Computed values

1. MgAlCrO4 in Imma: r²SCAN+U bulk modulus 193 GPa